DFT results

Formula  Space group  System  Method  Electron effective mass m* [m_0]
tetragonal ordered In₀.₆Ga₀.₄P  I-4m2, #119  -1.2% strain applied along the [100] axis  DFT-PBE  0.06